DFT results

Within r²SCAN ΔSCF on r²SCAN+rVV10 geometries, a surface Si atom (bonded to 3 N, and to N of the adsorbate; 0.2 Å below the adsorbate-free surface's top heavy atom; one of 2 alike) beside reacted SiH2(NHtBu)2 (split into C8H19N2Si (on N and Si), H (on Si) and 2 × H (on N)) on pristine β-Si3N4(0001) (coverage 0.67 per nm²) (remark: its lab check passed, but had no case like this; the surface is metastable, as it has a lower form; other products may be lower) is found to have a BE(Si 2p3/2) relative to E_vac of the surface prior to adsorption (single-line experimental calibration) of 107.11 eV, an EB(Si 2p3/2) − EB(substrate Si 2p3/2) of 0.30 eV, an initial-state component of the Si 2p3/2 binding energy shift with respect to the substrate line of 0.31 eV and a screening component of the substrate-referenced silicon 2p3/2 binding-energy shift of -0.01 eV.

A Si atom (in SiH3; bonded to 3 H, and to Cl of the surface) of reacted Si2H6 (split into SiH3 (on Si) and ClH3Si (with Cl from the slab, with no bond to the surface)) on chlorine-terminated silicon (111) with one chlorine atom on each outermost silicon atom (coverage 0.87 per nm²) was studied in HSE06 ΔSCF on r²SCAN+rVV10 geometries (remark: its lab check passed, but had no case like this; other products may be lower), where its BE(Si 2p3/2) relative to E_vac of the surface prior to adsorption (single-line experimental calibration) equals 107.05 eV and its EB(Si 2p3/2) − EB(substrate Si 2p3/2) equals 1.83 eV.